Calculated properties

* rhenium adatom on nickel (100): RPBE (remark: the same calculation in r2SCAN+rVV10 missed its lab check on metal adatoms; one such structure, met by chance) adsorption energy from the free atom, once it has entered or rearranged the surface -5.661 eV
* a single Mn adatom at a B step (with a triangular microfacet) of Au(111): r²SCAN+rVV10 (remark: this method missed its lab check on metal adatoms; probably depends on the cell's size; one such structure, met by chance) adsorption energy from the free atom, once it has entered or rearranged the surface -3.743 eV
* single Ge atom adsorbed on the Cl-passivated Si(100)-2×1 surface with one Cl per dimer atom: r²SCAN+rVV10 (remark: not checked against measurements; a lower site may have been missed; probably depends on the cell's size; one such structure, met by chance) adsorption energy from the free atom, once it has entered or rearranged the surface -2.361 eV
* nickel adatom on aluminum (100): r²SCAN+rVV10 (remark: this method missed its lab check on metal adatoms; one such structure, met by chance) adsorption energy from the free atom, once it has entered or rearranged the surface -5.519 eV
* Ir adatom on clean wz-ZnO(10-10), single-adatom limit: r²SCAN+rVV10 (remark: this method missed its lab check on metal adatoms; one such structure, met by chance) adsorption energy from the free atom, once it has entered or rearranged the surface -3.394 eV
* lone Mo adatom at a square-microfaceted A step on Ag(111): r²SCAN+rVV10 (remark: this method missed its lab check on metal adatoms; one such structure, met by chance) adsorption energy from the free atom, once it has entered or rearranged the surface -2.876 eV
* a single W adatom on Cu(100) with Ag in a quarter of its top layer: r²SCAN+rVV10 (remark: this method missed its lab check on metal adatoms; the added element's arrangement is assumed; one such structure, met by chance) adsorption energy from the free atom, once it has entered or rearranged the surface -4.996 eV
* single ruthenium adatom on a bare GaN(10-10) surface: r²SCAN+rVV10 (remark: this method missed its lab check on metal adatoms; a lower site may have been missed; one such structure, met by chance) adsorption energy from the free atom, once it has entered or rearranged the surface -3.093 eV
* atomic Ir on a single PtSe2 sheet (1T polytype, isolated adatom): r²SCAN+rVV10 (remark: this method missed its lab check on metal adatoms; one such structure, met by chance) adsorption energy from the free atom, once it has entered or rearranged the surface -4.475 eV